First-principles data

Formula & Symmetry & System & Method & Remark & Result & measured \\
\hline
TlSnGaF6 & P3 & - & LDA & - & ΔEf -2.6 eV/atom & - \\
Ca2Bi2AlBO8 & Cm & - & HSE06+BSE & - & Eb (lowest direct exciton) 0.643 eV; optical gap (lowest bright exciton) 3.842 eV; n at 589 nm including e–h interaction 2.193 & - \\
PtNiGeSi & Pmm2 & - & HSE06 & - & K0 171 GPa & - \\
ZrSn2S4Se2 & Cm & - & LDA & doubtful: it includes the strain energy of another functional's geometry & ΔEf -0.8 eV/atom & - \\
Ti2Ru3Al & P4/mmm & +1.2% biaxial strain in the (001) plane & PBEsol & doubtful & electronic density of states near the Fermi level (within about 0.2 eV) 0.455 states/eV per atom & - \\
BiSF & P6_3mc & - & PET-MAD-S 1.6 (machine-learned potential) & - & mean atomic volume 22 Å³ per atom & - \\
NaH2N & P-421m & -1.5% biaxial strain in the (001) plane, other dimensions held & r2SCAN+D3(BJ) & - & lowest optical-branch frequency at the BZ center (negative for an imaginary mode) 151.2 1/cm & - \\
Cu2In2Sb & P-3m1 & - & r2SCAN & - & electronic density of states near the Fermi level (within about 0.2 eV) 0.399 states/eV per atom & - \\
Al2PAs & P3m1 & under biaxial strain of +2.4% in the (0001) plane, other dimensions fixed & r2SCAN & - & strain-induced change in total energy 15.40 meV/atom; average in-plane normal stress (+ tensile, − compressive) 4.525 GPa & - \\
Lu3SeS2 & P-3m1 & - & HSE06 & - & ΔEf -1.9 eV/atom & - \\
NiAgIn4 & P4/mmm & - & rMS-RPBEl & - & mean atomic volume 22 Å³ per atom & - \\
beryllium telluride (BeTe) & P4_2/mnm & under an applied pressure of 2 GPa & HSE06 & - & computed smallest direct gap 2.864 eV & BeTe (zinc blende, F-43m) at ambient pressure: smallest direct gap 4.1 eV (300 K, optical reflection) \\